## SnZrCl6 in No. 163
r²SCAN+rVV10 results
electron mass (in the ab plane): 11 m_e
electron mass (along c): 35 m_e

## TiZrCS in No. 186
DFT (r2SCAN) results
nearest neighbours (Ti–C): 2.19 Å
nearest neighbours (Zr–C): 2.30 Å
nearest neighbours (Ti–S): 2.54 Å